DFT results

At the r²SCAN+rVV10 level, Ba2Cd3Bi4 (Cmce) shows a total magnetic moment per atom of 0.0 μB per atom.

At the r2SCAN level, AlNbO4 (I41md) shows a total magnetic moment per atom of 0.0 μB per atom.